Computed values

Formula  Symmetry  Method  Calculated E$_{gap}$ [eV]
Al$_{3}$Cu$_{2}$Co  Fmm2  LDA (VWN)  0.00